Formula  Space group  Method  Remark  Formation energy per atom [eV/atom]
Br5ClLuRb3  P1, No. 1  r²SCAN  -  -2.22
LaP2Sc  R-3m, No. 166  PBEsol  -  -1.50
CdPd2Zn6  P-62m, No. 189  r2SCAN+SOC  -  -0.19
ClLa2O  R-3m, No. 166  r²SCAN  -  -2.43
Cl6In2Pb  R3, No. 146  PBEsol  -  -1.09
AlInTe2  Cm, No. 8  HSE06  -  -0.46
CaNi3Zn2  P6/mmm, No. 191  r²SCAN  -  -0.25
Au2HPS4  P1  PBEsol  -  -0.11
LaScP  I4/mmm  PBEsol  -  -1.09
CuGe2IrSr  I-4m2, No. 119  r²SCAN  -  -0.48
CaGeSi3  Fmm2, No. 42  mBEEF  doubtful: it includes the strain energy of another functional's geometry  0.05
Sn6Ta5V  C2/m, No. 12  PET-MAD-S 1.6 (machine-learned potential)  -  -0.01